DFT results

## orthorhombic Zr₂SrF₁₁ (space group Ibam)
r²SCAN results
nearest-neighbour bond length d(Zr–F): 2.00 angstrom
nearest-neighbour bond length d(Sr–F): 2.49 angstrom

## Zr2AsN (space group P63/mmc)
r²SCAN results
nearest-neighbour bond length d(Zr–N): 2.33 angstrom
nearest-neighbour bond length d(Zr–As): 2.73 angstrom

## monoclinic C₄H₅O₂N₃ (space group P2₁)
r²SCAN+rVV10 results
nearest-neighbour bond length d(H–N): 1.01 angstrom
nearest-neighbour bond length d(C–H): 1.08 angstrom
nearest-neighbour bond length d(C–O): 1.26 angstrom
nearest-neighbour bond length d(C–N): 1.32 angstrom
dNN(C–C): 1.39 angstrom

## orthorhombic Fe₃Mn (space group Imm2)
r²SCAN results
dNN(Fe–Fe): 2.49 angstrom
dNN(Mn–Mn): 2.49 angstrom

## triclinic Au₃Pd₂Mg (space group P-1)
r²SCAN results
nearest-neighbour bond length d(Mg–Pd): 2.74 angstrom
nearest-neighbour bond length d(Mg–Au): 2.78 angstrom
nearest-neighbour bond length d(Pd–Au): 2.80 angstrom

## triclinic C₁₄H₁₂F₁₂I₂N₂ (space group P-1)
r²SCAN+rVV10 results
nearest-neighbour bond length d(C–H): 1.09 angstrom
nearest-neighbour bond length d(C–N): 1.15 angstrom
nearest-neighbour bond length d(C–F): 1.34 angstrom
nearest-neighbour bond length d(C–I): 2.17 angstrom

## monoclinic La₆Sb₅Te (space group C2/m)
r²SCAN+rVV10 results
nearest-neighbour bond length d(La–Sb): 3.22 angstrom
nearest-neighbour bond length d(La–Te): 3.30 angstrom

## hexagonal InPtDy (space group P-62m)
r²SCAN results
nearest-neighbour bond length d(Pt–In): 2.76 angstrom
nearest-neighbour bond length d(Dy–Pt): 3.01 angstrom

## WIr5 (space group Cmmm)
r²SCAN results
nearest-neighbour bond length d(W–Ir): 2.67 angstrom
dNN(Ir–Ir): 2.68 angstrom

## tetragonal ZnRh₉Ti₂ (space group P4/mmm)
r²SCAN results
nearest-neighbour bond length d(Ti–Rh): 2.66 angstrom
dNN(Rh–Rh): 2.69 angstrom
nearest-neighbour bond length d(Rh–Zn): 2.69 angstrom

## cubic SnCu₄Y (space group F-43m)
r²SCAN results
dNN(Cu–Cu): 2.55 angstrom
nearest-neighbour bond length d(Cu–Sn): 2.99 angstrom
nearest-neighbour bond length d(Y–Cu): 2.99 angstrom

## RbNaTl2I4 (space group P2/m)
r²SCAN+rVV10 results
nearest-neighbour bond length d(Na–I): 3.33 angstrom
nearest-neighbour bond length d(Tl–I): 3.42 angstrom
nearest-neighbour bond length d(Rb–I): 3.51 angstrom

## monoclinic Mn₂CaO₆ (space group C2/m)
r²SCAN+U results
nearest-neighbour bond length d(Mn–O): 1.85 angstrom
nearest-neighbour bond length d(Ca–O): 2.33 angstrom

## monoclinic MnWB (space group C2/m)
r²SCAN results
dNN(B–B): 1.86 angstrom
nearest-neighbour bond length d(Mn–B): 2.17 angstrom
nearest-neighbour bond length d(W–B): 2.30 angstrom

## LaZrNbN3 (space group P21/m)
r²SCAN results
nearest-neighbour bond length d(Nb–N): 2.15 angstrom
nearest-neighbour bond length d(Zr–N): 2.28 angstrom
nearest-neighbour bond length d(La–N): 2.49 angstrom

## K3NaU2Se6 (space group C2/m)
r²SCAN+rVV10 results
nearest-neighbour bond length d(U–Se): 2.85 angstrom
nearest-neighbour bond length d(Na–Se): 3.03 angstrom
nearest-neighbour bond length d(K–Se): 3.19 angstrom